Calculated properties

| Crystal | System | Method | Remark | Result |
|---|---|---|---|---|
| vacuum-separated Hf0.5Zr0.5O2 (111) slab containing 5 cation planes and constructed from the non-centrosymmetric orthorhombic structure (space group Pca2_1) | c as the polar axis, Hf layers alternating with Zr layers, each surface carrying 1 adsorbed H2O per 45 Å² | LDA on r2SCAN+rVV10 geometries | not checked against measurements; includes the effect of the field from its faces' net charge | excess energy per surface area (mean of both faces, relative to the crystal and free H2O at 0 K) 0.880 J/m²; energy relative to the bulk monoclinic (P21/c) phase and free H2O at 0 K 292.7 meV per cation |
| a free-standing (011) film of 8 cation layers cut from polar orthorhombic (Pca21) HfO2 | polar axis c, with 1 × (3 O replaced by 2 N) on each face per 37 Å² cell | LDA on r2SCAN+rVV10 geometries | not checked against measurements; includes the effect of the field from its faces' net charge | excess energy per surface area (mean of both faces, relative to the crystal and free NH3 and H2O at 0 K) 3.842 J/m²; energy relative to the bulk monoclinic (P21/c) phase and free NH3 and H2O at 0 K 1161.8 meV per cation |